Calculated properties

r²SCAN gives orthorhombic Lu$_{2}$RhSn$_{6}$ (Cmmm) a ρ of 8.99 g/cm³, a decomposition energy (negative if stable) of 33 meV per atom, a cohesive energy (E$_{coh}$) of 4.21 eV/atom and a total DOS at the Fermi energy of 0.40 per eV per atom. r2SCAN, for the best-conducting or the mean polarisation predicts that rhombohedral RaBaPt (R3m) (wavelength: 633, thickness: 10) (remark: above a zero of ε1 at 2.13 eV that is too damped to count) has a lowest plasmon energy for the most conductive or the average polarisation of 6.36 eV. r²SCAN predicts that RbAlO2 (Fd-3m) has a ρ of 3.71 g/cm³ and a decomposition energy (negative if stable) of -154 meV per atom. r2SCAN+rVV10 gives orthorhombic Sc$_{2}$Te$_{3}$ (Immm) a net magnetization of 0.00 Bohr magnetons per atom. r²SCAN gives cubic CaSc$_{2}$O$_{4}$ (Fd$\bar{3}$m) an electron effective mass m* of 0.93 m_e. a symmetry test for piezoelectricity gives PbCl2-type BaBrCl (Pnma) a maximum shear piezoelectric coefficient of 0.0 pC/N. an independent-particle absorption spectrum (r2SCAN+rVV10, shifted to HSE06's gap) gives hexagonal Cs$_{2}$SrP$_{6}$ (P6/m) a birefringence at 589 nm of 1.148, an index of refraction n for 589 nm light of 3.22 and a calculated energy of the absorption threshold above the fundamental gap of 0.91 eV. r2SCAN+rVV10 predicts that monoclinic RbB$_{2}$F$_{7}$ (C2) has a ρ of 2.91 g/cm³, a decomposition energy (negative if stable) of 8 meV per atom and a cohesive energy (E$_{coh}$) of 5.13 eV/atom.